Computed values

V_O–S complex near the a-Al2O3/β-Ga2O3(-201) interface, 1.1 angstroms inside the Al2O3 (amorphous) from interface 1
functional: r²SCAN
remark: one site in one model; a lower structure may be missing; not checked against measurements
passivation reaction energy (negative if exothermic) exchanging atoms with orthorhombic S8 (Fermi level at mid-gap of β-Ga2O3): -0.03 eV
passivation reaction energy (negative if exothermic) from H2S, releasing H2 (Fermi level at mid-gap of β-Ga2O3): 0.25 eV